{"formula": "NbMoTe4", "sg": "P2_1/m, No. 11", "xc": "rVV10", "volumetric mass density [g/cm^3]": 7.136, "mean nearest-neighbour (NN) spacing [Å]": 2.810, "lattice constant a [Å]": 6.639, "unit-cell edge length b [Å]": 3.585, "c [Å]": 13.69, "conventional unit cell angle β [deg]": 93.16}
{"formula": "ordered Hf0.5Ti0.5Te2", "sg": "P-4m2, No. 115", "xc": "DFT-PBE", "volumetric mass density [g/cm^3]": 7.055, "mean nearest-neighbour (NN) spacing [Å]": 2.862, "lattice constant a [Å]": 4.914, "c [Å]": 7.180, "mean distance d_avg of the 2 nearest atoms from the Te site [Å]": 2.862}
{"formula": "AgSbZr2O6", "sg": "P4/mmm, No. 123", "xc": "DFT-PBE", "volumetric mass density [g/cm^3]": 6.042, "mean nearest-neighbour (NN) spacing [Å]": 2.219, "lattice constant a [Å]": 4.092, "c [Å]": 8.338, "mean distance d_avg of the 20 nearest atoms from the Ag site [Å]": 3.268}
{"formula": "PtCoNi2Si2", "sg": "P3m1", "xc": "DFT (LDA)", "volumetric mass density [g/cm^3]": 10.55, "mean nearest-neighbour (NN) spacing [Å]": 2.341, "lattice constant a [Å]": 3.886, "c [Å]": 5.146, "mean distance d_avg of the 10 nearest atoms from the Co site [Å]": 2.461}
{"formula": "HfW2MoO8", "sg": "P2/m, No. 10", "xc": "DFT-PBEsol", "volumetric mass density [g/cm^3]": 9.324, "mean nearest-neighbour (NN) spacing [Å]": 1.976, "lattice constant a [Å]": 4.915, "unit-cell edge length b [Å]": 2.854, "c [Å]": 9.779, "conventional unit cell angle β [deg]": 90.87}
{"formula": "ordered GeS0.75Se0.25", "sg": "R-3m, No. 166", "xc": "DFT-PBEsol", "volumetric mass density [g/cm^3]": 4.926, "mean nearest-neighbour (NN) spacing [Å]": 2.688, "lattice constant a [Å]": 3.815, "c [Å]": 37.36, "mean distance d_avg of the 6 nearest atoms from the Ge site [Å]": 2.698}
{"formula": "Ni3Fe", "sg": "Pmmn", "xc": "DFT-PBEsol", "volumetric mass density [g/cm^3]": 9.111, "mean nearest-neighbour (NN) spacing [Å]": 2.450, "lattice constant a [Å]": 3.996, "unit-cell edge length b [Å]": 4.936, "c [Å]": 4.286, "minimum nearest-neighbour distance for Ni [Å]": 2.447}
{"formula": "AlSb", "sg": "F-43m, No. 216", "xc": "DFT-PBEsol", "volumetric mass density [g/cm^3]": 4.208, "mean nearest-neighbour (NN) spacing [Å]": 2.671, "lattice constant a [Å]": 6.169, "mean distance d_avg of the 4 nearest atoms from the Al site [Å]": 2.671, "observed": "density 4.26 g/cm³ (cubic, 298 K), a = 6.136 Å (zincblende, 298 K)"}
{"formula": "VSiC2", "sg": "P6_3mc, No. 186", "xc": "DFT-PBEsol", "volumetric mass density [g/cm^3]": 3.919, "mean nearest-neighbour (NN) spacing [Å]": 1.904, "lattice constant a [Å]": 3.104, "c [Å]": 10.46, "mean distance d_avg of the 4 nearest atoms from the V site [Å]": 1.954}
{"formula": "Zn3Ge3P4F4", "sg": "Imm2", "xc": "DFT-PBE", "volumetric mass density [g/cm^3]": 3.794, "mean nearest-neighbour (NN) spacing [Å]": 2.131, "lattice constant a [Å]": 7.594, "unit-cell edge length b [Å]": 7.702, "c [Å]": 9.188, "average distance from the F site to its first coordination shell [Å]": 2.264}
{"formula": "BaPbTi2O6", "sg": "Fm-3m, No. 225", "xc": "DFT-PBE", "volumetric mass density [g/cm^3]": 6.991, "mean nearest-neighbour (NN) spacing [Å]": 2.162, "lattice constant a [Å]": 7.987, "mean distance d_avg of the 12 nearest atoms from the Ba site [Å]": 2.824}
{"formula": "K4MoCO6", "sg": "C2, No. 5", "xc": "DFT-PBEsol", "volumetric mass density [g/cm^3]": 2.994, "mean nearest-neighbour (NN) spacing [Å]": 1.914, "lattice constant a [Å]": 12.00, "unit-cell edge length b [Å]": 5.974, "c [Å]": 6.623, "conventional unit cell angle β [deg]": 122.7}
{"formula": "MgSiP2", "sg": "P3m1, No. 156", "xc": "DFT-PBE", "volumetric mass density [g/cm^3]": 2.182, "mean nearest-neighbour (NN) spacing [Å]": 2.289, "lattice constant a [Å]": 3.889, "c [Å]": 6.641, "average distance from the P site to its first coordination shell [Å]": 2.364, "observed": "MgSiP2 (chalcopyrite, I-42d): density 2.296 g/cm³ (X-ray)"}
{"formula": "MnZnO2", "sg": "Cm", "xc": "DFT-PBEsol", "volumetric mass density [g/cm^3]": 5.225, "mean nearest-neighbour (NN) spacing [Å]": 1.971, "lattice constant a [Å]": 5.466, "unit-cell edge length b [Å]": 3.275, "c [Å]": 5.682, "conventional unit cell angle β [deg]": 107.9}
{"formula": "ordered Ba0.5Ca0.5NbO3", "sg": "Amm2, No. 38", "xc": "DFT-PBEsol", "volumetric mass density [g/cm^3]": 5.820, "mean nearest-neighbour (NN) spacing [Å]": 2.133, "lattice constant a [Å]": 8.055, "unit-cell edge length b [Å]": 5.674, "c [Å]": 5.734, "mean distance d_avg of the 6 nearest atoms from the Nb site [Å]": 2.016}
{"formula": "I", "sg": "Fmmm, No. 69", "xc": "PBE+D3(BJ)", "volumetric mass density [g/cm^3]": 5.182, "mean nearest-neighbour (NN) spacing [Å]": 3.195, "lattice constant a [Å]": 4.508, "unit-cell edge length b [Å]": 4.529, "c [Å]": 15.94, "mean distance d_avg of the 3 nearest atoms from the I site [Å]": 3.195, "observed": "I2 (rhombic, Cmce): density 4.93 g/cm³"}